r²SCAN predicts that W4FeB4 in Immm has a shear elastic modulus of 200 GPa and an elastic modulus (E) of 497 GPa.

r²SCAN+D4 predicts that zirconium(IV) telluride in R-3m has a shear elastic modulus of 11 GPa and an elastic modulus (E) of 29 GPa.

r²SCAN predicts that τ4-FeAl3Si2 in Pbcn has a shear elastic modulus of 90 GPa and an elastic modulus (E) of 217 GPa.

r²SCAN predicts that In2SnSb2Te2 in R-3m (no spin) has a shear elastic modulus of 24.2 GPa and an elastic modulus (E) of 59.3 GPa.